DFT results

| crystal | symmetry | expt. | functional | result |
|---|---|---|---|---|
| cubic GeF4 | I-43m | density = 3.148 g/cm³ (solid) | rev-vdW-DF2 | ρ 2.97 g/cm3 |
| CaCrCl4 | I4/mcm | - | r2SCAN+rVV10 | maximum atomic magnetic moment μ_max 3.40 μ_B; J_s 0.00 T; FM stabilisation energy against the most favourable competing order -11 meV per magnetic atom |
| rhombohedral NbSeBr | R3m | - | r2SCAN+D4 | formation energy -1.1 eV atom⁻¹ |
| CaTiVO5 | Pmn21 | - | DFT-r2SCAN | bulk modulus B_0 78 GPa |